First-principles data

We ran r²SCAN on In substituting for Mg in MgLa2CBi (P4/mmm) (1 in 6) and found that its unit cell dimension a is 5.352 Å, its lattice parameter c is 4.466 Å, its average bond length at the dopant site (2 nearest neighbors) is 2.359 Å and its lattice volume change on a per-atom basis is 0.330 %.
When a RbKSe$_5$(010) slab (Cm, no. 8) (16.8 Å thick) is calculated with r²SCAN, the CBM depth below vacuum is 3.5 eV.
We ran HSE06 on a Sn$_3$Se$_4$(110) slab (C2/m, no. 12) (3.8 Å thick) and found that its calculated lowest direct band-gap energy E$_{dir}$ is 1.192 eV.
We ran SOGGA on Fe$_4$Co$_3$PtNi$_2$ (P4mm, no. 99) and found that its mean density of states in a window of roughly ±0.2 eV centred on E$_F$ is 0.895 states/eV per atom, its spin polarization near the Fermi level is -59.95 % and its highest spin magnetic moment among all atomic sites is 2.759 Bohr magnetons.
When Ti replacing Zr in Zr$_3$Au$_2$Al (Fd$\bar{3}$m, no. 227) (on 1 of 12 sublattice sites) is calculated with PBEsol, the ΔE$_{sub}$ is 0.4 eV.
We ran LDA on a neutral O interstitial in LuH3 (P-3c1) (24-atom cell) and found that its calculated largest energy gap near the Fermi level is 0.698 eV and its calculated ε(lowest unoccupied) − ε(highest occupied) is 0.698 eV.
We ran HISS on an Y$_3$MnAl$_3$Ge$_2$(10$\bar{1}$0) slab (P$\bar{6}$2m, no. 189) (11.9 Å thick) (remark: not the ground state) and found that its magnetic moment is 0.4 μB per atom.
We ran vdW-DF3-opt2 on Ba replacing La (14-fold site) in LaRhSn$_2$ (C2/m, no. 12) (on 1 of 8 sublattice sites) (remark: doubtful: it includes the strain energy of another functional's geometry) and found that its ΔE$_{sub}$ is 0.6 eV.
We ran HSE06 on a neutral vacant Al site (10-fold site) in CoAl$_6$Ge$_2$ (P31m, no. 157) (27-site supercell) and found that its mean density of states in a window of roughly ±0.4 eV centred on E$_F$ is 0.249 states/eV per atom.
When Bi replacing Ag in Ag$_2$HgSnSe$_4$ (Pmn2$_1$, no. 31) (on 1 of 8 sublattice sites) is calculated with HSE06, the calculated largest energy gap near the Fermi level is 0.841 eV and the calculated ε(lowest unoccupied) − ε(highest occupied) is 0.841 eV.
When a Sc$_3$BiTe$_2$(110) slab (I4/mmm, no. 139) (5.8 Å thick) is calculated with TM, the mean density of states in a window of roughly ±0.2 eV centred on E$_F$ is 0.794 states/eV per atom.
When a neutral Bi antisite on the Sc site (next to 2 Bi, 1 Se and 3 Te) in Sc$_4$BiTe$_2$Se (P2/m, no. 10) (32-atom cell, μ$_i$ = μ$_i$(pure element)) is calculated with PET-OMat-S (machine-learned potential) (remark: doubtful: this method may have relaxed the cell to another structure than the given one), the energy of formation is 3.0 eV.
When GdNi$_2$O$_4$ (I4$_1$/a, no. 88) is calculated with PBEsol, the mean density of states in a window of roughly ±0.4 eV centred on E$_F$ is 0.615 states/eV per atom, the spin polarization near the Fermi level is -43.03 % and the highest spin magnetic moment among all atomic sites is 6.871 Bohr magnetons.
We ran r²SCAN on CoPt (P4/nmm, no. 129) and found that its magnetic moment is 1.1 μB per atom. Experimentally, CoPt (L1_0, P4/mmm) has a saturation moment per atom of 0.95 μB (sample only partially ordered, neutron diffraction).
We ran HSE06+D3(BJ) on the neutral Se self-interstitial in Ga$_8$Te$_3$SeS$_4$ (P1, no. 1) (32-atom cell, μ$_i$ = μ$_i$(pure element)) (remark: doubtful: it includes the strain energy of another functional's geometry) and found that its energy of formation is 1.2 eV.
We ran HSE12s on Se replacing Te (site 2 of 6) in a sheet of Bi$_5$SbS$_3$Te$_6$ (on 1 of 12 sublattice sites) (remark: doubtful) and found that its E$_{vac}$ − E$_{VBM}$ is 5.5 eV.
We ran PBEsol on a HfZrCoSi$_2$(100) slab (I$\bar{4}$m2, no. 119) (3.8 Å thick) and found that its mean density of states in a window of roughly ±0.2 eV centred on E$_F$ is 1.024 states/eV per atom and its highest spin magnetic moment among all atomic sites is 0.000 Bohr magnetons.
When Cs2PbPdCl6 (Fm-3m) is calculated with HSE06, the mean density of states in a window of roughly ±0.4 eV centred on E$_F$ is 0.331 states/eV per atom.
We ran HSE06+D3(BJ) on GaS (gallium(II) sulfide) (C2/m, no. 12) and found that its calculated lowest direct band-gap energy E$_{dir}$ is 2.779 eV and its m$_h$* (harmonic average over directions) is 1.042 m₀. Experimentally, GaS (P63/mmc) has a smallest direct gap of 2.83 eV (single crystal, 298 K, E0 reflection peak at zone centre, possibly excitonic, same for both polarizations).
When a Na$_2$ZrTeO$_6$(11$\bar{2}$0) slab (R$\bar{3}$, no. 148) (11.1 Å thick) is calculated with r²SCAN, the CBM depth below vacuum is 4.0 eV.
When LaPdCuSn$_2$ (P2$_1$/m, no. 11) is calculated with PET-OMat-S (machine-learned potential), the atomic volume is 23 Å^3/atom.
We ran PET-OMAD-S (machine-learned potential) on Ba$_2$ZnPAs (P2$_1$/m, no. 11) and found that its atomic volume is 30 Å^3/atom.
We ran r²SCAN on Nb$_2$VSe$_4$ (C2/m, no. 12) (remark: not the ground state) and found that its shortest interatomic distance is 2.560 Å.
We ran HISS on a (100)-oriented film of LaTaGe (~8 Å thick, indexed on the ordered crystal's axes, outermost La replaced by Sc) and found that its vacuum work function is 4.3 eV.